{"formula": "Sn₂SeS₃", "sg": "R3̄m", "xc": "DFT-PBEsol", "remark": "doubtful", "mean electronic relative permittivity": 8.023, "long-wavelength refractive index (mean over directions)": 2.833}
{"formula": "RbSrCaO6I", "sg": "R3", "xc": "DFT-r2SCAN", "mean electronic relative permittivity": 3.021, "long-wavelength refractive index (mean over directions)": 1.738}
{"formula": "Mg₃Hf₂TiIr₃Ga₃", "sg": "Imm2", "case": "+3.6% biaxial strain in the (001) plane, other dimensions held", "xc": "DFT-PBEsol", "remark": "doubtful", "mean electronic relative permittivity": 21.93, "long-wavelength refractive index (mean over directions)": 4.683}
{"formula": "Mg₃ZnSe₄", "sg": "Cmmm", "xc": "DFT-PBEsol", "remark": "doubtful", "mean electronic relative permittivity": 8.114, "long-wavelength refractive index (mean over directions)": 2.848}
{"formula": "Sc₂AlN₃", "sg": "P2₁/m", "xc": "AK13", "remark": "doubtful", "mean electronic relative permittivity": 7.904, "long-wavelength refractive index (mean over directions)": 2.811}
{"formula": "LaYTe₂F₂", "sg": "P2/m", "xc": "DFT-PBEsol", "remark": "doubtful", "mean electronic relative permittivity": 7.673, "long-wavelength refractive index (mean over directions)": 2.770}
{"formula": "NaKPdC2", "sg": "P3m1", "xc": "EV93", "mean electronic relative permittivity": 5.527, "long-wavelength refractive index (mean over directions)": 2.351}
{"formula": "SrAgSCl", "sg": "P4/nmm", "case": "+1.2% uniaxial strain along [001]", "xc": "DFT-PBEsol", "remark": "doubtful", "mean electronic relative permittivity": 5.915, "long-wavelength refractive index (mean over directions)": 2.432}
{"formula": "KSc₂NbO₆", "sg": "R3", "case": "on the lattice of KLu2NbO6", "xc": "r2SCAN+D3(BJ)", "mean electronic relative permittivity": 4.141, "long-wavelength refractive index (mean over directions)": 2.035, "birefringence (extraordinary less ordinary index)": -0.079}
{"formula": "Ba₂CaGeTe₄", "sg": "P2/m", "xc": "DFT-PBEsol", "mean electronic relative permittivity": 9.210, "long-wavelength refractive index (mean over directions)": 3.035}
{"formula": "CsAlBiH", "sg": "P3m1", "xc": "DFT-r2SCAN", "remark": "doubtful", "mean electronic relative permittivity": 8.216, "long-wavelength refractive index (mean over directions)": 2.866}
{"formula": "NaMgBN₂", "sg": "I4̄m2", "xc": "DFT-PBEsol", "mean electronic relative permittivity": 3.081, "long-wavelength refractive index (mean over directions)": 1.755, "birefringence (extraordinary less ordinary index)": 0.233}
{"formula": "orthorhombic CsSnBr₃", "sg": "Pnma", "xc": "DFT-r2SCAN", "mean electronic relative permittivity": 3.809, "long-wavelength refractive index (mean over directions)": 1.952}
{"formula": "MgGaAlSeS2Te", "sg": "P1", "case": "-1.6% biaxial strain in the (001) plane", "xc": "SOGGA", "mean electronic relative permittivity": 6.122, "long-wavelength refractive index (mean over directions)": 2.474}
{"formula": "MgCd2Te3", "sg": "Cmc21", "case": "-0.75% uniaxial strain along [001]", "xc": "DFT-PBEsol", "remark": "doubtful", "mean electronic relative permittivity": 7.301, "long-wavelength refractive index (mean over directions)": 2.702}
{"formula": "Ba₂Ag₂S₂Se", "sg": "C2/m", "xc": "N12", "remark": "doubtful", "mean electronic relative permittivity": 6.334, "long-wavelength refractive index (mean over directions)": 2.517}